Formula	System	Method	Remark	Result
the reaction Mo(CH2CHCH2)Cp(CO)2* + O* → Mo(CH2CHCH2)Cp(CO)* + CO2* on Mo(111)	-	harmonic transition-state theory on rev-vdW-DF2	this method missed its lab check on barriers; an adsorbate's ring lies on the surface, and has nearly left its metal; the barrier may be far too high, as the path may not begin at the reactant's lowest pose; only an estimate, as no saddle converged	300 °C reverse rate constant per site at unit coverages, log10(k/s⁻¹) -2.2
amorphous HfO2 with 6.7 F per nm²	O atom (bonded to H and C, and to Hf of the surface; donating an H bond to O) of intact adsorbed hexafluoroacetylacetone (enol), coverage 0.84 per nm²	r²SCAN+rVV10	one small patch, and a learned potential made the glass; the surface is metastable, as it has a lower form; a bond of the surface opens	bonded O–H distance 0.99 angstrom; bonded O–C distance 1.36 angstrom; adsorbate–surface O–Hf bond length 2.67 angstrom; d(H···O) of the donated H-bond 1.82 angstrom; vertical distance above the highest heavy atom of the adsorbate-free surface -1.1 angstrom